Computed values

rev-vdW-DF2 run on bilayer of α-In2Se3-type In2Te3 (fourfold side up) on α-In2Se3-type In2Te3 (fourfold side down) in AbBcA AbCcA stacking, sites lettered from the bottom, anions in capitals (remark: not checked against measurements; a layer's own planes slip at some shifts, so it may keep its form only by symmetry; a layer's own planes begin to slip between the stable stackings; sensitive to the choice of valence shells) finished: relative stacking energy, referenced to AbBcA BcAaB = 167.12 meV per unit cell
r²SCAN+rVV10 run on a bilayer of α-In2Se3-type Al2Te3 (fourfold side up) on α-In2Se3-type Al2Te3 (fourfold side down) with its upper layer shifted 1/6 of the cell's long diagonal from AbBcA AbCcA stacking, sites lettered from the bottom, anions in capitals, AbBcA BcAaB is at 1/3 (remark: not checked against measurements) finished: relative stacking energy, referenced to AbBcA BcAaB = 53.89 meV per unit cell, interlayer gap Δz between the interfacial atomic planes = 3.860 Å